Calculated properties

Calculations on Ag3Se2 (space group P-421m) with PBE (remark: doubtful: it includes the strain energy of another functional's geometry) yield a ΔHf of 0.0 eV/atom.

With r2SCAN, we obtain for GeSc2S2Te2 (space group I-4m2) a ΔHf of -1.2 eV/atom.

Calculations on ordered AlP0.6As0.4 (space group R3m) with PET-MAD-S 1.6 (machine-learned potential) yield a ΔHf of -0.7 eV/atom.

Calculations on FeLiSrO3 (space group P2/m) with PBEsol yield a ΔHf of -2.0 eV/atom.

In experiments on TiN (Fm-3m), the formation enthalpy is -81 kcal/mol, or -1.76 eV/atom (NaCl type). Calculations on rock-salt titanium nitride with PBEsol yield a ΔHf of -1.9 eV/atom.

Calculations on PbSnSSe (space group P3m1) with revTPSS yield a ΔHf of -0.5 eV/atom.

Calculations on In5PSb4 (space group R3m) with TPSS (remark: doubtful: it includes the strain energy of another functional's geometry) yield a ΔHf of -0.1 eV/atom.

Calculations on Ag2VCrO4 (space group P2/c) with PBE+U yield a ΔHf of -1.7 eV/atom.

With PBEsol, we obtain for HgAu2N (space group P4/mmm) a ΔHf of 0.8 eV/atom.

With optB88-vdW, we obtain for ZnAgSi (space group P-6m2) a ΔHf of 0.3 eV/atom.

Calculations on Ga2Al2PAs3 (space group Pm) with PBEsol yield a ΔHf of -0.4 eV/atom.

Calculations on TiSeTe (space group P3m1) with PET-MAD-S 1.6 (machine-learned potential) (remark: doubtful: it includes the strain energy of another functional's geometry) yield a ΔHf of -1.1 eV/atom.

With r2SCAN, we obtain for GeHf2O6 (space group C222) (remark: doubtful: it includes the strain energy of another functional's geometry) a ΔHf of -2.9 eV/atom.

Experiment gives NiSi (Pnma) a formation enthalpy of -20.5 kcal/mol (298 K, listed as formation energy). With PBE, we obtain for B20 NiSi (space group P213) (remark: doubtful: it includes the strain energy of another functional's geometry) a ΔHf of -0.4 eV/atom.

With PBEsol, we obtain for cubic lanthanum gallate a ΔHf of -2.8 eV/atom.

Calculations on Rb2CdSeSO6 (space group R-3m) (R-3m order with 100% unlike pairs) with PBEsol yield a ΔHf of -1.5 eV/atom.